Calculated properties

- cubic Se (#221), (001) biaxial strain, ε = +1.2%: DFT-LDA density of states within about 0.2 eV of the Fermi energy 0.487 states/eV per atom, mean Fermi velocity ⟨vF⟩ 15.91 10⁵ m/s
- rhombohedral Li2Na2OSe (#166): WC theoretical direct gap Eg,dir 1.246 eV
- ZrHfP2Br2, freestanding sheet, at the lattice parameters of HfZrP2Cl2: GGA-PBEsol (remark: doubtful) valence band maximum below the vacuum level 6.46 eV
- AgGa (R-3m): GGA-PBE (remark: doubtful) mean Fermi velocity ⟨vF⟩ 10.75 10⁵ m/s
- monoclinic NbTaZrPtS8 (#10): PBE+D3(BJ) density 5.819 g/cc, avg. NN distance rNN 2.452 Å, unit-cell parameter a 5.998 Å, unit-cell parameter b 3.465 Å, c-axis length 11.21 Å, β angle of the conventional unit cell 90.28 deg
- orthorhombic Zn4HgSe4Te (#44), +2.4% biaxial strain parallel to (001), zero out-of-plane strain: Stillinger-Weber (force field) E(ε) − E(0) 13.43 meV atom⁻¹, mean biaxial stress (tension positive) 3.390 GPa
- cubic Ag3ScC (#221): revPBE+SOC theoretical band gap 0.00 eV
- trigonal Al3NPAs (#156), under uniaxial strain of +1.2% in the [0001] direction: PET-OMat-S+D3(BJ) (machine-learned potential) E(ε) − E(0) 1.397 meV atom⁻¹, σ (uniaxial, tension positive) 2.127 GPa
- monoclinic ordered Hf0.25Ti0.75O2 (#6): GW (G0W0 from PBE) theoretical direct gap Eg,dir 5.263 eV
- CdTe: r²SCAN density 5.700 g/cc, avg. NN distance rNN 2.832 Å, unit-cell parameter a 6.540 Å, average nearest-neighbor distance at the 4-coordinate Te site 2.832 Å; vs measured: density = 5.854 g/cm³ (zincblende), a = 6.477 Å (cubic)
- trigonal VTiI6 (#162), under uniaxial strain of +1% in the [0001] direction: r²SCAN+rVV10 highest spin magnetic moment among all atomic sites 2.353 μ_B
- trigonal Ga4Te2SeS (#156): PBE+D3(BJ) lowest q = 0 optical phonon frequency ν_opt (minus sign if imaginary) 21.75 cm⁻¹